DFT results

1. CaScAu4 [P4/mmm], Li substituting for Au (next to 5 Au, 4 Ca and 1 Sc), 1 in 16: r2SCAN meta-GGA density of states within about 0.4 eV of the Fermi level 0.452 states/eV per atom
2. YTiVIr2 [F222]: MACE-MPA-0 (machine-learned potential) (remark: doubtful: it relaxed to a cell whose proportions differ from the given one's by over 8%) shear modulus (Hill average) 37.39 GPa, Young's modulus (Hill average) 102.2 GPa, elastic constant C11 165.5 GPa, elastic constant C12 106.2 GPa, elastic constant C13 107.1 GPa, elastic constant C33 185.9 GPa